Crystal	System	Method	Remark	σ_peak (O K-edge absorption, 1st of 3 peaks) [Mb]	O K-edge absorption cross section at the 2nd of 3 peaks [Mb]	O K-edge NEXAFS cross section at the 3rd of 3 maxima [Mb]
InGaZnO₄ in the amorphous phase	O atom (neighbours Ga at 1.86 Å (which has 4 O), Zn at 1.98 Å (4 O), Zn at 2.24 Å (4 O), In at 2.25 Å (5 O); 2.43 Å from the defect) at an O vacancy (charge +2; the missing O was bonded to 2 In, 1 Ga and 1 Zn; nearest metals Ga at 2.1 Å, In at 2.4 Å, Zn at 2.6 Å, In at 2.8 Å and Zn at 3.2 Å), broadening of 1 eV, energy axis shifted so the ZnO peak matches experiment	r2SCAN with half a core hole	not checked against measurements; a learned potential made the glass; includes a lasting rearrangement of the glass	1.20	0.86	0.42